With PET-MAD-S 1.6+D3(BJ) (machine-learned potential), we obtain for GaAlAsSb (Pmc21) an enthalpy of formation of -0.33 eV per atom.
With MACE-MPA-0 (machine-learned potential), we obtain for HfZrTa2V4Ge4 (I4mm) an enthalpy of formation of -0.50 eV per atom.
With optB88-vdW, we obtain for K4Na2Li2TeSe3 (Fmm2, no. 42) an enthalpy of formation of -1.21 eV per atom.
With WC, we obtain for NaPS (P2_1/m, no. 11) (remark: doubtful: it includes the strain energy of another functional's geometry) an enthalpy of formation of -0.57 eV per atom.
Calculations on Y2ZrN2 (R-3m, no. 166) with optB88-vdW yield an enthalpy of formation of -1.60 eV per atom.
Calculations on Hf2SnS4Se2 (Cm) with r2SCAN+rVV10 yield an enthalpy of formation of -1.31 eV per atom.
With DFT-PBEsol, we obtain for BaCdW2O8 (I-4m2, no. 119) an enthalpy of formation of -2.16 eV per atom.
Calculations on luzonite-type In0.25Ga0.75As with DFT-HSE06 yield an enthalpy of formation of -0.43 eV per atom.